{"compound": "Ga-Zn-O in the amorphous phase (Ga:Zn at. ratio 1:5)", "system": "Zn atom (with a share of the trapped electrons; neighbours O at 1.92 and 2.07 Å; nearest metal Zn at 2.42 Å; 2.49 Å from the defect) at interstitial H (charge -1; as a hydroxyl; nearest metals Zn at 2.5 Å, Zn at 2.5 Å, Zn at 2.6 Å, Zn at 2.6 Å and Zn at 2.9 Å)", "method": "HSE06 ΔSCF on r2SCAN geometries", "remark": "not checked against measurements; a learned potential made the glass; it may ionize in a larger cell; metals trap two of the electrons, and in HSE06 such forms are almost never as stable as charge +1; includes a lasting rearrangement of the glass; without the cell's charged background, about 0.2 eV higher per unit of positive charge", "Zn 2p XPS binding energy shift vs. the mean over Zn atoms in the defect-free film [eV]": 0.02}
{"compound": "In-Zn-O in the amorphous phase (In:Zn at. ratio 1:2)", "system": "Zn atom (neighbours O at 1.94, 1.99, 2.01 and 2.41 Å; H at 1.63 Å; nearest metal In at 2.95 Å; 1.63 Å from the defect) at an O vacancy with one H 2.6 Å away (charge -1; as H on metal; the missing O was bonded to 2 In and 1 Zn; the metals nearest to the vacant site are Zn at 1.7 Å, In at 1.7 Å, In at 1.9 Å, In at 3.2 Å and Zn at 3.7 Å)", "method": "HSE06 ΔSCF on r2SCAN geometries", "remark": "not checked against measurements; a learned potential made the glass; metals trap two of the electrons, and in HSE06 such forms are almost never as stable as charge +1; without the cell's charged background, about 0.2 eV higher per unit of positive charge", "Zn 2p XPS binding energy shift vs. the mean over Zn atoms in the defect-free film [eV]": -0.01}
{"compound": "Ga-Zn-O in the amorphous phase (Ga:Zn at. ratio 1:2)", "system": "Zn atom (neighbours O at 1.90, 1.94 and 2.09 Å; H at 1.68 Å; nearest metal Zn at 3.04 Å; 1.68 Å from the defect) at an O vacancy holding one H (charge +1; as H on metal; the missing O was bonded to 1 Ga and 3 Zn; nearest metals Zn at 1.7 Å, Zn at 2.3 Å, Zn at 2.5 Å, Zn at 2.6 Å and Ga at 3.3 Å)", "method": "HSE06 ΔSCF on r2SCAN geometries", "remark": "not checked against measurements; a learned potential made the glass; includes a lasting rearrangement of the glass; without the cell's charged background, about 0.2 eV higher per unit of positive charge", "Zn 2p XPS binding energy shift vs. the mean over Zn atoms in the defect-free film [eV]": -0.04}
{"compound": "In-Zn-O in the amorphous phase (In:Zn at. ratio 1:1)", "system": "Zn atom (neighbours O at 1.98, 1.99 and 2.01 Å; H at 1.61 Å; nearest metal Zn at 2.92 Å; 1.61 Å from the defect) at interstitial H (charge -1; as H on metal; nearest metals Zn at 1.6 Å, In at 2.0 Å, In at 2.7 Å, Zn at 2.7 Å and Zn at 2.8 Å)", "method": "HSE06 ΔSCF on r2SCAN geometries", "remark": "not checked against measurements; a learned potential made the glass; usually not the lowest form at this charge; includes a lasting rearrangement of the glass; without the cell's charged background, about 0.2 eV higher per unit of positive charge", "Zn 2p XPS binding energy shift vs. the mean over Zn atoms in the defect-free film [eV]": 0.30}
{"compound": "In-Zn-O in the amorphous phase (In:Zn at. ratio 1:5)", "system": "Zn atom (neighbours O at 1.98, 1.98 and 2.05 Å; H at 1.74 Å; nearest metal Zn at 2.89 Å; 1.74 Å from the defect) at an O vacancy holding one H (charge -1; as H on metal; the missing O was bonded to 1 In and 3 Zn; nearest metals Zn at 1.9 Å, Zn at 2.0 Å, Zn at 2.1 Å, In at 2.6 Å and Zn at 3.1 Å)", "method": "HSE06 ΔSCF on r2SCAN geometries", "remark": "not checked against measurements; a learned potential made the glass; metals trap two of the electrons, and in HSE06 such forms are almost never as stable as charge +1; without the cell's charged background, about 0.2 eV higher per unit of positive charge", "Zn 2p XPS binding energy shift vs. the mean over Zn atoms in the defect-free film [eV]": 0.37}